Calculated properties

h-BN, Br replacing N / DD-RSH-CAM / distance between Br and its nearest neighbor B in the -2 charge state: 1.97 Å / displacement of Br from the lattice site in charge state -2: 1.86 Å